Computed values

Calculations on LiRbTeF6 (P312) with r2SCAN meta-GGA yield a softest optical mode frequency at q = 0 (negative if unstable) of -126.8 cm-1, an average high-frequency dielectric constant of 2.157, a mean long-wavelength refractive index of 1.469 and a signed birefringence (n_ε − n_ω) of -0.044.
With r2SCAN meta-GGA, we obtain for Cd3MgSeTe3 (P3m1) (uniaxial strain ε = -0.75% along [11-20]) a softest optical mode frequency at q = 0 (negative if unstable) of 24.61 cm-1.
With SevenNet-l3i5 (machine-learned potential), we obtain for Zn4MgSSe4 (I-4m2) (+2% axial strain along [001] at fixed cross-section) a softest optical mode frequency at q = 0 (negative if unstable) of 44.33 cm-1.
Calculations on intermetallic TiRuAl2 (F-43m) (at p = 4 GPa) with DFT (PBEsol) yield a softest optical mode frequency at q = 0 (negative if unstable) of 201.3 cm-1, an average κ_L at 300 K of 16.11 W/(m K) and an isotopically pure lattice thermal conductivity κ_pure at 300 K, averaged over x, y and z of 16.60 W/(m K).
Calculations on intermetallic MgHfZn (P4/nmm) with DFT (PBEsol) yield a softest optical mode frequency at q = 0 (negative if unstable) of 88.22 cm-1.
Calculations on K6O2S (P-31m) (at 1.5 GPa) with r2SCAN meta-GGA yield a softest optical mode frequency at q = 0 (negative if unstable) of -35.91 cm-1.
With r2SCAN meta-GGA, we obtain for intermetallic Ti4Cd3Hg (I4/mmm) a softest optical mode frequency at q = 0 (negative if unstable) of 70.35 cm-1.
Calculations on AlIn2As2Sb (P3m1) (with the lattice vectors of In2AlP2Sb) with DFT (PBEsol) yield a softest optical mode frequency at q = 0 (negative if unstable) of 26.91 cm-1.
With PET-MAD-S 1.6 (machine-learned potential), we obtain for VW3CN (Imm2) (biaxially strained by +3% in the (010) plane, cell otherwise fixed) a softest optical mode frequency at q = 0 (negative if unstable) of 57.01 cm-1.
Calculations on NaSeO4 (P-1) with DFT (PBEsol) yield a softest optical mode frequency at q = 0 (negative if unstable) of 75.41 cm-1, an average high-frequency dielectric constant of 2.692 and a mean long-wavelength refractive index of 1.641.
With vdW-DF3-opt1, we obtain for intermetallic NbCu2 (I4/mmm) (with the lattice vectors of NbNi2) a softest optical mode frequency at q = 0 (negative if unstable) of 205.3 cm-1.
With Stillinger-Weber (force field), we obtain for cadmium mercury zinc selenide (Cd3HgZn3Se7) (R3m) a softest optical mode frequency at q = 0 (negative if unstable) of 25.36 cm-1.
With PET-MAD-S 1.6 (machine-learned potential), we obtain for Al2In3P3As2 (R3m) (at p = 6 GPa) a softest optical mode frequency at q = 0 (negative if unstable) of 32.63 cm-1.
With r2SCAN meta-GGA, we obtain for barium calcium iridium germanide (BaCaIr2Ge6) (Amm2) a softest optical mode frequency at q = 0 (negative if unstable) of 77.07 cm-1.
With PET-OMat-S (machine-learned potential), we obtain for Au2Ca4SbP (P2/m) (with the lattice vectors of Ca4Au2AsP) a softest optical mode frequency at q = 0 (negative if unstable) of -28.04 cm-1.
With r2SCAN meta-GGA, we obtain for anti-ThCr2Si2-type BiLa2O2 (+1.6% biaxial strain parallel to (001)) a softest optical mode frequency at q = 0 (negative if unstable) of 55.97 cm-1.
Calculations on Ga4AsSb3 (Pmm2) with DFT (PBEsol) yield a softest optical mode frequency at q = 0 (negative if unstable) of 50.00 cm-1, an average κ_L at 300 K of 17.72 W/(m K) and an isotopically pure lattice thermal conductivity κ_pure at 300 K, averaged over x, y and z of 17.99 W/(m K). Measurements on GaAs0.25Sb0.75 (alloy, F-43m) find a thermal conductivity of 0.058 W/(cm K) (ceramic, 300 K, total, hot pressed).
Calculations on strontium zinc phosphide (SrZn2P) (I-4m2) with PET-OMat-S (machine-learned potential) yield a softest optical mode frequency at q = 0 (negative if unstable) of 84.91 cm-1.
Calculations on cadmium beryllium selenide (Cd3BeSe4) (R3m) with HSE06 hybrid DFT yield a softest optical mode frequency at q = 0 (negative if unstable) of 29.83 cm-1.
Calculations on potassium gold copper selenide (K2AuCuSe2) (C2/m) with r²SCAN+D3(BJ)-ATM yield a softest optical mode frequency at q = 0 (negative if unstable) of 24.58 cm-1, an average high-frequency dielectric constant of 4.904 and a mean long-wavelength refractive index of 2.214.
Calculations on intermetallic ZrPtIn (P-62m) with DFT (PBEsol) yield a softest optical mode frequency at q = 0 (negative if unstable) of 70.80 cm-1.
With PET-OMAD-S (machine-learned potential), we obtain for Zr2RuIn (P4/mmm) (at 4 GPa) a softest optical mode frequency at q = 0 (negative if unstable) of 97.13 cm-1.
With r2SCAN meta-GGA, we obtain for intermetallic ScAu5 (F-43m) a softest optical mode frequency at q = 0 (negative if unstable) of -40.70 cm-1.
With SevenNet-0 (machine-learned potential), we obtain for wurtzite InSb (P63mc) (+1.5% shear strain between [0001] and [1-100]) a softest optical mode frequency at q = 0 (negative if unstable) of 37.25 cm-1.